Computed values

Crystal & System & Theory & Remark & Result \\
\hline
single H-for-W substitution 3.1 Å under the terminating Si plane of tetragonal WSi2(112) & H off-centre in the vacancy, vacancy formation energy included & r2SCAN+rVV10 on rescaled rev-vdW-DF2 geometries & the same calculation in rev-vdW-DF2 missed its lab check on pure metals & E_subst(H_W) relative to ½ H2(g) and W(s) 3.02 eV; solute segregation energy (zero at the corresponding site 5.1 Å deep, negative where this site is more stable) -0.56 eV \\
Na_W substitutional defect in amorphous Ru46W28N26 & unweighted average over sites & RPBE on r2SCAN geometries & not checked against measurements; a learned potential made the glass; only 2 sites gave a value & substitution energy relative to bulk Na and bulk W 1.68 eV \\
substitutional Sb replacing one N atom at a depth of 4.8 Å beneath the N-terminated ε-TaN(10-11) surface & - & RPBE on rescaled rev-vdW-DF2 geometries & the same calculation in rev-vdW-DF2 missed its lab check on pure metals & energy of substituting Sb for N, with Sb supplied by gaseous SbH3 minus 3/2 H2 and N released as gaseous NH3 minus 3/2 H2 8.10 eV \\
Nb substituting for one Si atom at a depth of 0.4 Å in Sc-terminated ScSi(010) & cell axes ordered c < a < b & rev-vdW-DF2 & this method missed its lab check on pure metals & Nb-for-Si substitution energy vs. solid niobium and silicon 3.26 eV; solute segregation energy (zero at the corresponding site 5.4 Å deep, negative where this site is more stable) -0.38 eV \\
Rh in place of one Si atom in the top plane of the Ni/Si-terminated NiSi(111) surface & axes b < a < c, Rh relaxes off the site & rev-vdW-DF2 & this method missed its lab check on pure metals; a host atom moved far off its site & Rh-for-Si substitution energy vs. solid rhodium and silicon 0.81 eV; solute segregation energy (zero at the corresponding site 4.9 Å deep, negative where this site is more stable) -0.89 eV \\
Zn in place of one Si atom 2.8 Å below the Si/Ti-terminated C54-TiSi2(131) surface & axes a < b < c & r2SCAN+rVV10 on rescaled rev-vdW-DF2 geometries & the same calculation in rev-vdW-DF2 missed its lab check on pure metals & Zn-for-Si substitution energy vs. solid zinc and silicon 1.05 eV; solute segregation energy (zero at the corresponding site 4.6 Å deep, negative where this site is more stable) -0.04 eV \\
Ga on Nb's site in amorphous NbN & mean over sites & PBEsol on r2SCAN geometries & not checked against measurements; a learned potential made the glass & substitution energy relative to bulk Ga and bulk Nb 2.44 eV \\
Sb_W substitutional defect in amorphous W36Si14N50 & unweighted average over sites & RPBE on r2SCAN geometries & not checked against measurements; a learned potential made the glass; the glass settled further at some sites & substitution energy relative to bulk Sb and bulk W 2.13 eV \\
single Cu-for-Ti substitution 0.4 Å under the mixed Si–Ti termination of TiSi(210) & axes b < c < a & RPBE on rescaled rev-vdW-DF2 geometries & the same calculation in rev-vdW-DF2 missed its lab check on pure metals & Cu-for-Ti substitution energy vs. solid copper and titanium 1.31 eV; solute segregation energy (zero at the corresponding site 5.1 Å deep, negative where this site is more stable) -1.44 eV \\
zirconium substituting for a single nickel atom 3.8 Å beneath the nickel-terminated (100) surface of delta-Ni2Si & lattice parameters b < a < c & BEEF-vdW on rescaled rev-vdW-DF2 geometries & the same calculation in rev-vdW-DF2 missed its lab check on pure metals; the clean slab may be magnetic; a whole plane shifted sideways, so it may depend on the slab's size & substitution energy of Zr for Ni relative to solid Zr and ferromagnetic bulk Ni 1.02 eV \\
Zn in place of one Ti atom 1.1 Å below the Si/Ti-terminated Ti5Si3(0001) surface & Zn relaxes off the site & r2SCAN+rVV10 on rescaled rev-vdW-DF2 geometries & the same calculation in rev-vdW-DF2 missed its lab check on pure metals; the slab may have a lower magnetic state & Zn-for-Ti substitution energy vs. solid zinc and titanium 1.81 eV; solute segregation energy (zero at the corresponding site 3.8 Å deep, negative where this site is more stable) 0.15 eV \\
substitutional Nb replacing one Ti atom at a depth of 0.2 Å beneath the TiN(100) surface & - & BEEF-vdW on rescaled rev-vdW-DF2 geometries & the same calculation in rev-vdW-DF2 missed its lab check on pure metals & Nb-for-Ti substitution energy vs. solid niobium and titanium 1.30 eV \\